Calculated properties

Crystal & Space group & Theory & Remark & Magnetization M [μB per atom] & lab value \\
\hline
Li4FeNb3O12 & R3 & r²SCAN & the magnetic order is undecided & 0.15 & - \\
Sc$_{10}$C$_{3}$O$_{8}$ & R$\bar{3}$m & r²SCAN & - & 0.00 & - \\
KLiCuPO$_{4}$ & C2 & HSE06 & - & 0.00 & - \\
Ba4Ir3O12 & R-3m & r²SCAN & - & 0.00 & - \\
ScSCl & Pmmn & r²SCAN+rVV10 & - & 0.00 & - \\
Zr$_{3}$SnN & Cmcm & r²SCAN & - & 0.00 & - \\
NiMnO$_{3}$ & C2/m & HSE06 & - & 0.60 & NiMnO3 (ilmenite, R-3): saturation moment per atom = 0.14 μB (approximate, per formula unit) \\
GdCu$_{8}$Mg$_{3}$Si$_{4}$PTe$_{3}$Se$_{12}$ & Pm & r²SCAN & the magnetic order is undecided & 0.22 & - \\
CsY$_{10}$O$_{10}$ & P4/nmm & r²SCAN+rVV10 & - & 0.03 & - \\
Cs$_{2}$Ti$_{9}$Pb$_{5}$Bi$_{6}$ & Fmmm & r²SCAN+rVV10 & the magnetic order is undecided & 0.10 & - \\
Li$_{4}$Ru$_{6}$Ga$_{2}$Al$_{5}$ & I4/mmm & r²SCAN+rVV10 & - & 0.00 & - \\
LiMg$_{15}$Al$_{2}$Te$_{18}$ & P$\bar{1}$ & r²SCAN & - & 0.00 & - \\
Nb$_{4}$W$_{4}$CuHg & C2/m & r²SCAN & - & 0.00 & - \\
Ta$_{3}$GeC$_{2}$ & P6$_{3}$/mmc & r²SCAN & - & 0.00 & - \\
Li$_{4}$Ir$_{7}$As$_{6}$ & Im$\bar{3}$m & r²SCAN & - & 0.00 & - \\
BaPbScTaO$_{6}$ & R3m & r²SCAN & - & 0.00 & - \\
Rb2Sc12Ge3S12 & C2/m & r²SCAN & - & 0.00 & - \\
Bi$_{2}$O$_{2}$(SO$_{4}$) & C2/c & r²SCAN+rVV10 & - & 0.00 & - \\
YIn7Ge7O24(CO4) & P1 & r²SCAN & - & 0.00 & - \\
Li2Zn6Al15TaO32 & R-3m & r²SCAN & - & 0.00 & - \\
SrNb$_{3}$Cl$_{3}$F$_{6}$ & C2/m & r²SCAN & - & 0.00 & - \\
ZrFe$_{4}$Si$_{2}$ & Pnnm & r²SCAN & the magnetic order is undecided & 1.33 & - \\
Ti$_{8}$Al$_{2}$Pb$_{3}$N$_{4}$ & Pm & r²SCAN & - & 0.00 & - \\
Zr$_{3}$NbAl$_{2}$ & P$\bar{3}$m1 & r²SCAN & - & 0.00 & - \\
BiAlS$_{2}$ & P2/c & r²SCAN & - & 0.00 & - \\
Pt$_{2}$Cu$_{3}$Be$_{12}$Ge & Imm2 & r²SCAN & - & 0.00 & - \\
Li8Ge2TeSe7 & P21/m & r²SCAN+rVV10 & - & 0.00 & - \\
Li$_{2}$Ca$_{2}$MgSn$_{2}$Te$_{6}$ & R3m & r²SCAN & - & 0.00 & - \\
Bi$_{6}$CuZr$_{6}$S$_{19}$Cl$_{5}$ & P2$_{1}$/m & r²SCAN+rVV10 & - & 0.00 & - \\
LaReO$_{4}$(CO$_{3}$) & Iba2 & r²SCAN+rVV10 & - & 0.00 & - \\
Ba$_{26}$TmO$_{26}$N & I4mm & r²SCAN0 & 4f moments left out & 0.00 & - \\
ScW$_{2}$Mo & P4/nmm & PBEsol & - & 0.00 & - \\